Relaxed structures from a DFT study of CH3NH2 adsorbed on Al/Cu-terminated η2-CuAl(001) (axes b < c < a)

They can include metastable forms and reference structures, such as a clean host or a free molecule. Learned potentials proposed many of the starting structures, and made any amorphous part.

A slab (Al60CCu55H5N), relaxed in rev-vdW-DF2 with the first 80 atoms held:
122
Lattice="11.861 0 0 -5.7262 10.3872 0 0 0 27.5" pbc="T T F"
Al 3.222 1.439 6
Cu 5.719 1.651 6.026
Al -0.295 3.516 6
Cu 2.202 3.728 6.026
Al 8.048 5.594 6
Cu -1.315 5.806 6.026
Al 4.531 7.671 6
Cu 7.028 7.883 6.026
Al 1.013 9.749 6
Cu 3.511 9.961 6.026
Al 8.217 1.863 6.053
Al 4.699 3.94 6.053
Al 1.182 6.018 6.053
Al -2.335 8.095 6.053
Al 6.008 10.173 6.053
Cu 1.074 1.818 7.314
Cu 9.417 3.895 7.314
Cu 5.9 5.973 7.314
Cu 2.382 8.05 7.314
Cu -1.135 10.128 7.314
Cu 10.333 1.429 7.399
Cu 6.815 3.507 7.399
Cu 3.298 5.584 7.399
Cu -0.219 7.662 7.399
Cu -3.737 9.739 7.399
Al 5.745 1.694 8.638
Al 2.228 3.772 8.638
Al -1.29 5.849 8.638
Al 7.054 7.926 8.638
Al 3.536 10.004 8.638
Al 2.954 0.985 8.86
Al -0.563 3.063 8.86
Al 7.78 5.14 8.86
Al 4.263 7.217 8.86
Al 0.745 9.295 8.86
Al 0.163 0.276 9.083
Al 8.507 2.353 9.083
Al 4.989 4.431 9.083
Al 1.472 6.508 9.083
Al -2.046 8.586 9.083
Cu 7.436 0.541 10.321
Cu 3.919 2.618 10.321
Cu 0.401 4.696 10.321
Cu -3.116 6.773 10.321
Cu 5.227 8.851 10.321
Cu 4.834 0.152 10.406
Cu 1.317 2.229 10.406
Cu -2.201 4.307 10.406
Cu 6.143 6.384 10.406
Cu 2.625 8.462 10.406
Al 9.552 0.107 11.668
Cu 0.189 0.319 11.694
Al 2.686 0.531 11.72
Al 6.035 2.185 11.668
Cu 8.532 2.397 11.694
Al -0.832 2.608 11.72
Al 2.517 4.262 11.668
Cu 5.015 4.474 11.694
Al 7.512 4.686 11.72
Al -1 6.34 11.668
Cu 1.497 6.551 11.694
Al 3.995 6.763 11.72
Al -4.518 8.417 11.668
Cu -2.02 8.629 11.694
Al 0.477 8.841 11.72
Cu 7.404 0.486 12.982
Cu 3.886 2.564 12.982
Cu 0.369 4.641 12.982
Cu -3.148 6.718 12.982
Cu 5.195 8.796 12.982
Cu 4.802 0.097 13.067
Cu 1.284 2.175 13.067
Cu -2.233 4.252 13.067
Cu 6.111 6.33 13.067
Cu 2.593 8.407 13.067
Al 0.214 0.362 14.305
Al 8.557 2.44 14.305
Al 5.04 4.517 14.305
Al 1.523 6.595 14.305
Al -1.995 8.672 14.305
Al 5.787 1.76 14.538
Al 2.266 3.838 14.539
Al -1.255 5.919 14.535
Al 3.577 10.065 14.539
Al 7.086 7.979 14.557
Al 7.827 5.171 14.741
Al 4.268 7.272 14.742
Al 2.992 1.047 14.773
Al -0.529 3.117 14.756
Al 0.773 9.351 14.757
Cu 10.252 1.301 16.064
Cu 6.731 3.377 16.074
Cu 3.226 5.447 16.075
Cu -0.294 7.529 16.068
Cu -3.812 9.609 16.059
Cu 7.706 0.986 16.188
Cu 4.185 3.068 16.199
Cu 0.664 5.146 16.183
Cu -2.866 7.229 16.191
Cu 5.507 9.287 16.184
Al 0.602 1.038 17.069
Al 8.935 3.086 17.114
Al 5.434 5.185 17.145
Al 1.909 7.24 17.112
Al -1.598 9.331 17.087
Cu 7.878 5.306 17.241
Cu 4.363 7.385 17.242
Cu 3.05 1.148 17.299
Al 5.53 1.321 17.323
Cu -0.47 3.239 17.264
Al 2.008 3.407 17.326
Al -1.523 5.482 17.309
Cu 0.855 9.461 17.265
Al 3.335 9.625 17.325
Al 6.857 7.579 17.447
H -4.278 9.284 19.145
N 7.161 8.357 19.318
H 6.223 8.533 19.7
H -2.865 7.473 19.863
C -3.872 7.589 20.283
H 7.555 6.589 20.407
H -3.813 8.097 21.255

A slab (Al60CCu55H5N), relaxed in rev-vdW-DF2 with the first 80 atoms held:
122
Lattice="11.861 0 0 -5.7262 10.3872 0 0 0 27.5" pbc="T T F"
Al 3.222 1.439 6
Cu 5.719 1.651 6.026
Al -0.295 3.516 6
Cu 2.202 3.728 6.026
Al 8.048 5.594 6
Cu -1.315 5.806 6.026
Al 4.531 7.671 6
Cu 7.028 7.883 6.026
Al 1.013 9.749 6
Cu 3.511 9.961 6.026
Al 8.217 1.863 6.053
Al 4.699 3.94 6.053
Al 1.182 6.018 6.053
Al -2.335 8.095 6.053
Al 6.008 10.173 6.053
Cu 1.074 1.818 7.314
Cu 9.417 3.895 7.314
Cu 5.9 5.973 7.314
Cu 2.382 8.05 7.314
Cu -1.135 10.128 7.314
Cu 10.333 1.429 7.399
Cu 6.815 3.507 7.399
Cu 3.298 5.584 7.399
Cu -0.219 7.662 7.399
Cu -3.737 9.739 7.399
Al 5.745 1.694 8.638
Al 2.228 3.772 8.638
Al -1.29 5.849 8.638
Al 7.054 7.926 8.638
Al 3.536 10.004 8.638
Al 2.954 0.985 8.86
Al -0.563 3.063 8.86
Al 7.78 5.14 8.86
Al 4.263 7.217 8.86
Al 0.745 9.295 8.86
Al 0.163 0.276 9.083
Al 8.507 2.353 9.083
Al 4.989 4.431 9.083
Al 1.472 6.508 9.083
Al -2.046 8.586 9.083
Cu 7.436 0.541 10.321
Cu 3.919 2.618 10.321
Cu 0.401 4.696 10.321
Cu -3.116 6.773 10.321
Cu 5.227 8.851 10.321
Cu 4.834 0.152 10.406
Cu 1.317 2.229 10.406
Cu -2.201 4.307 10.406
Cu 6.143 6.384 10.406
Cu 2.625 8.462 10.406
Al 9.552 0.107 11.668
Cu 0.189 0.319 11.694
Al 2.686 0.531 11.72
Al 6.035 2.185 11.668
Cu 8.532 2.397 11.694
Al -0.832 2.608 11.72
Al 2.517 4.262 11.668
Cu 5.015 4.474 11.694
Al 7.512 4.686 11.72
Al -1 6.34 11.668
Cu 1.497 6.551 11.694
Al 3.995 6.763 11.72
Al -4.518 8.417 11.668
Cu -2.02 8.629 11.694
Al 0.477 8.841 11.72
Cu 7.404 0.486 12.982
Cu 3.886 2.564 12.982
Cu 0.369 4.641 12.982
Cu -3.148 6.718 12.982
Cu 5.195 8.796 12.982
Cu 4.802 0.097 13.067
Cu 1.284 2.175 13.067
Cu -2.233 4.252 13.067
Cu 6.111 6.33 13.067
Cu 2.593 8.407 13.067
Al 0.214 0.362 14.305
Al 8.557 2.44 14.305
Al 5.04 4.517 14.305
Al 1.523 6.595 14.305
Al -1.995 8.672 14.305
Al 5.78 1.764 14.535
Al -1.249 5.911 14.539
Al 7.096 7.993 14.537
Al 3.575 10.071 14.538
Al 2.26 3.824 14.556
Al 3.001 1.016 14.741
Al -0.558 3.117 14.742
Al 7.808 5.197 14.757
Al 4.301 7.279 14.773
Al 0.78 9.348 14.756
Cu 10.261 1.292 16.074
Cu 6.742 3.374 16.067
Cu 3.223 5.454 16.059
Cu -0.3 7.533 16.064
Cu -3.821 9.609 16.074
Cu 7.699 0.991 16.183
Cu 4.17 3.075 16.192
Cu 0.681 5.132 16.184
Cu -2.846 7.218 16.188
Cu 5.494 9.3 16.199
Al 0.608 1.029 17.145
Al 8.944 3.084 17.112
Al 5.438 5.175 17.087
Al 1.911 7.268 17.072
Al -1.617 9.318 17.115
Cu 3.052 1.151 17.241
Cu -0.462 3.229 17.241
Al 5.512 1.327 17.311
Cu 7.891 5.305 17.265
Al -1.491 5.469 17.326
Cu 4.359 7.38 17.298
Al 6.839 7.552 17.321
Cu 0.839 9.471 17.265
Al 3.316 9.638 17.325
Al 2.032 3.424 17.444
H 2.77 5.118 19.152
N 2.333 4.197 19.318
H 1.392 4.387 19.687
H 4.142 3.273 19.88
C 3.135 3.414 20.292
H 2.676 2.425 20.416
H 3.198 3.924 21.263

A slab (Al60CCu55H5N), relaxed in rev-vdW-DF2 with the first 80 atoms held:
122
Lattice="11.861 0 0 -5.7262 10.3872 0 0 0 27.5" pbc="T T F"
Al 3.222 1.439 6
Cu 5.719 1.651 6.026
Al -0.295 3.516 6
Cu 2.202 3.728 6.026
Al 8.048 5.594 6
Cu -1.315 5.806 6.026
Al 4.531 7.671 6
Cu 7.028 7.883 6.026
Al 1.013 9.749 6
Cu 3.511 9.961 6.026
Al 8.217 1.863 6.053
Al 4.699 3.94 6.053
Al 1.182 6.018 6.053
Al -2.335 8.095 6.053
Al 6.008 10.173 6.053
Cu 1.074 1.818 7.314
Cu 9.417 3.895 7.314
Cu 5.9 5.973 7.314
Cu 2.382 8.05 7.314
Cu -1.135 10.128 7.314
Cu 10.333 1.429 7.399
Cu 6.815 3.507 7.399
Cu 3.298 5.584 7.399
Cu -0.219 7.662 7.399
Cu -3.737 9.739 7.399
Al 5.745 1.694 8.638
Al 2.228 3.772 8.638
Al -1.29 5.849 8.638
Al 7.054 7.926 8.638
Al 3.536 10.004 8.638
Al 2.954 0.985 8.86
Al -0.563 3.063 8.86
Al 7.78 5.14 8.86
Al 4.263 7.217 8.86
Al 0.745 9.295 8.86
Al 0.163 0.276 9.083
Al 8.507 2.353 9.083
Al 4.989 4.431 9.083
Al 1.472 6.508 9.083
Al -2.046 8.586 9.083
Cu 7.436 0.541 10.321
Cu 3.919 2.618 10.321
Cu 0.401 4.696 10.321
Cu -3.116 6.773 10.321
Cu 5.227 8.851 10.321
Cu 4.834 0.152 10.406
Cu 1.317 2.229 10.406
Cu -2.201 4.307 10.406
Cu 6.143 6.384 10.406
Cu 2.625 8.462 10.406
Al 9.552 0.107 11.668
Cu 0.189 0.319 11.694
Al 2.686 0.531 11.72
Al 6.035 2.185 11.668
Cu 8.532 2.397 11.694
Al -0.832 2.608 11.72
Al 2.517 4.262 11.668
Cu 5.015 4.474 11.694
Al 7.512 4.686 11.72
Al -1 6.34 11.668
Cu 1.497 6.551 11.694
Al 3.995 6.763 11.72
Al -4.518 8.417 11.668
Cu -2.02 8.629 11.694
Al 0.477 8.841 11.72
Cu 7.404 0.486 12.982
Cu 3.886 2.564 12.982
Cu 0.369 4.641 12.982
Cu -3.148 6.718 12.982
Cu 5.195 8.796 12.982
Cu 4.802 0.097 13.067
Cu 1.284 2.175 13.067
Cu -2.233 4.252 13.067
Cu 6.111 6.33 13.067
Cu 2.593 8.407 13.067
Al 0.214 0.362 14.305
Al 8.557 2.44 14.305
Al 5.04 4.517 14.305
Al 1.523 6.595 14.305
Al -1.995 8.672 14.305
Al 5.792 1.763 14.528
Al 2.268 3.848 14.527
Al -1.255 5.915 14.529
Al 7.09 7.987 14.537
Al 3.576 10.067 14.528
Al 7.809 5.183 14.745
Al 4.286 7.265 14.75
Al 2.986 1.041 14.774
Al -0.532 3.113 14.757
Al 0.774 9.347 14.758
Cu 10.249 1.289 16.069
Cu 4.171 3.044 16.144
Cu 6.707 3.385 16.09
Cu 3.247 5.43 16.091
Cu -0.299 7.52 16.07
Cu -3.82 9.6 16.081
Cu 7.697 0.977 16.174
Cu 0.656 5.135 16.169
Cu -2.861 7.216 16.174
Cu 5.49 9.285 16.173
Al 0.584 0.993 17.122
Al 8.921 3.077 17.103
Al 1.904 7.213 17.117
Al -1.619 9.304 17.119
Cu 7.872 5.295 17.237
Cu 4.353 7.369 17.246
Cu 3.048 1.147 17.296
Al 5.518 1.296 17.288
Cu -0.483 3.22 17.262
Al 1.982 3.378 17.281
Al -1.523 5.467 17.304
Al 6.792 7.486 17.286
Cu 0.844 9.442 17.263
Al 3.313 9.611 17.303
Al 5.372 5.061 17.382
H 4.252 3.738 19.222
N 4.928 4.514 19.312
H 4.408 5.307 19.711
H 6.528 3.228 19.788
C 6.043 4.119 20.209
H 6.782 4.93 20.238
H 5.685 3.898 21.224

A slab (Al60CCu55H5N), relaxed in rev-vdW-DF2 with the first 80 atoms held:
122
Lattice="11.861 0 0 -5.7262 10.3872 0 0 0 27.5" pbc="T T F"
Al 3.222 1.439 6
Cu 5.719 1.651 6.026
Al -0.295 3.516 6
Cu 2.202 3.728 6.026
Al 8.048 5.594 6
Cu -1.315 5.806 6.026
Al 4.531 7.671 6
Cu 7.028 7.883 6.026
Al 1.013 9.749 6
Cu 3.511 9.961 6.026
Al 8.217 1.863 6.053
Al 4.699 3.94 6.053
Al 1.182 6.018 6.053
Al -2.335 8.095 6.053
Al 6.008 10.173 6.053
Cu 1.074 1.818 7.314
Cu 9.417 3.895 7.314
Cu 5.9 5.973 7.314
Cu 2.382 8.05 7.314
Cu -1.135 10.128 7.314
Cu 10.333 1.429 7.399
Cu 6.815 3.507 7.399
Cu 3.298 5.584 7.399
Cu -0.219 7.662 7.399
Cu -3.737 9.739 7.399
Al 5.745 1.694 8.638
Al 2.228 3.772 8.638
Al -1.29 5.849 8.638
Al 7.054 7.926 8.638
Al 3.536 10.004 8.638
Al 2.954 0.985 8.86
Al -0.563 3.063 8.86
Al 7.78 5.14 8.86
Al 4.263 7.217 8.86
Al 0.745 9.295 8.86
Al 0.163 0.276 9.083
Al 8.507 2.353 9.083
Al 4.989 4.431 9.083
Al 1.472 6.508 9.083
Al -2.046 8.586 9.083
Cu 7.436 0.541 10.321
Cu 3.919 2.618 10.321
Cu 0.401 4.696 10.321
Cu -3.116 6.773 10.321
Cu 5.227 8.851 10.321
Cu 4.834 0.152 10.406
Cu 1.317 2.229 10.406
Cu -2.201 4.307 10.406
Cu 6.143 6.384 10.406
Cu 2.625 8.462 10.406
Al 9.552 0.107 11.668
Cu 0.189 0.319 11.694
Al 2.686 0.531 11.72
Al 6.035 2.185 11.668
Cu 8.532 2.397 11.694
Al -0.832 2.608 11.72
Al 2.517 4.262 11.668
Cu 5.015 4.474 11.694
Al 7.512 4.686 11.72
Al -1 6.34 11.668
Cu 1.497 6.551 11.694
Al 3.995 6.763 11.72
Al -4.518 8.417 11.668
Cu -2.02 8.629 11.694
Al 0.477 8.841 11.72
Cu 7.404 0.486 12.982
Cu 3.886 2.564 12.982
Cu 0.369 4.641 12.982
Cu -3.148 6.718 12.982
Cu 5.195 8.796 12.982
Cu 4.802 0.097 13.067
Cu 1.284 2.175 13.067
Cu -2.233 4.252 13.067
Cu 6.111 6.33 13.067
Cu 2.593 8.407 13.067
Al 0.214 0.362 14.305
Al 8.557 2.44 14.305
Al 5.04 4.517 14.305
Al 1.523 6.595 14.305
Al -1.995 8.672 14.305
Al 5.788 1.761 14.537
Al 2.266 3.839 14.538
Al -1.254 5.919 14.535
Al 3.577 10.066 14.539
Al 7.086 7.979 14.556
Al 7.827 5.171 14.741
Al 4.268 7.272 14.742
Al 2.992 1.047 14.773
Al -0.529 3.116 14.756
Al 0.773 9.352 14.757
Cu 10.252 1.301 16.064
Cu 6.731 3.377 16.074
Cu 3.226 5.447 16.074
Cu -0.293 7.529 16.067
Cu -3.812 9.609 16.059
Cu 7.706 0.986 16.188
Cu 4.185 3.067 16.199
Cu 0.664 5.146 16.183
Cu -2.865 7.23 16.192
Cu 5.507 9.287 16.184
Al 0.602 1.035 17.072
Al 8.935 3.086 17.115
Al 5.434 5.184 17.145
Al 1.909 7.239 17.112
Al -1.598 9.329 17.087
Cu 7.878 5.306 17.24
Cu 4.363 7.384 17.242
Cu 3.05 1.148 17.298
Al 5.53 1.32 17.322
Cu -0.47 3.239 17.265
Al 2.007 3.405 17.325
Al -1.523 5.482 17.31
Cu 0.855 9.46 17.265
Al 3.335 9.624 17.326
Al 6.857 7.579 17.444
H -4.234 9.26 19.152
N 7.16 8.353 19.316
H 6.222 8.572 19.675
H -2.928 7.372 19.901
C -3.934 7.548 20.302
H 7.435 6.574 20.425
H -3.866 8.06 21.272
